First-principles data

1. quartz (silica) (P3₂21), F_{O}-Fᵢ, most stable geometry for each charge state: DD-r²SCAN (remark: the pair may not be bound; not checked against measurements) lowest diagonal component of the elastic dipole tensor in its principal axes, for charge state -2 and a Fermi level at the valence band edge (positive if it swells the crystal) 2.4 eV, intermediate principal double-force moment of the defect (elastic dipole, positive = expansive), charge -2, Fermi level at the top of the valence band 4.9 eV, elastic dipole tensor, max. principal value (q = -2, EF at VBM, > 0 for expansion) 7.0 eV
2. wurtzite aluminum nitride, Sn_{Al}, most stable geometry for each charge state: r2SCAN (remark: not checked against measurements) lowest diagonal component of the elastic dipole tensor in its principal axes, for charge state -1 and a Fermi level at the valence band edge (positive if it swells the crystal) 17.8 eV, intermediate principal double-force moment of the defect (elastic dipole, positive = expansive), charge -1, Fermi level at the top of the valence band 19.5 eV, elastic dipole tensor, max. principal value (q = -1, EF at VBM, > 0 for expansion) 19.5 eV